Al3P2As in P3m1 by PBE0 => theoretical minimum direct band gap 4.092 eV
ScSb3Se4Te2 in R3m by PBE+D3(BJ) => cell parameter a 4.047 Å, c 57.37 Å, theoretical density 6.008 g/cm^3, mean nearest-neighbour distance 2.850 Å
AgCu₃Ni₂Sn₂ in R3m, P = 2.5 GPa by DFT (PBE) => volumetric change -1.956 %
NbMo in Cmm2, -1% isotropic strain within the (001) plane by DFT (r2SCAN) => atomic volume 17 Å3/atom
La2Ni2Tl in Pbam by DFT (PBE) => ΔEf -0.4 eV atom⁻¹
A-type Gd₂O₃, +1% isotropic strain within the (0001) plane by PET-OMat-S (machine-learned potential) => energy relative to the unstrained structure 2.317 meV/atom, mean in-plane stress σ∥ (positive = tensile) 2.515 GPa
W₂TiGeSi₅ in I4mm by RPBE (remark: doubtful: it includes the strain energy of another functional's geometry) => ΔEf -0.3 eV atom⁻¹
Ba₂ZrTe₄ in I4/mmm by DFT (PBEsol) => cell parameter a 5.510 Å, c 17.24 Å, theoretical density 5.561 g/cm^3, mean nearest-neighbour distance 2.964 Å
NaLiH2 in P4/mmm, +2% biaxial strain in the (001) plane by HSEsol => theoretical minimum direct band gap 4.808 eV
Au₂AsPO₈ in C2 by SevenNet-l3i5 (machine-learned potential) => bulk elastic modulus 26 GPa
Ti₂Ag in I4/mmm by DFT (r2SCAN) => DOS near EF (about ±0.2 eV) 0.594 states/eV per atom, mean carrier speed at the Fermi energy 3.805 10⁵ m/s
CsCaH3 in Pm-3m by HSE06@PBE => theoretical minimum direct band gap 4.227 eV